Calculated properties

Task: estimate the OFR2 result for Sc6Si2C in Fm-3m (remark: doubtful: it includes the strain energy of another functional's geometry).
Answer: ΔEf -0.56 eV/atom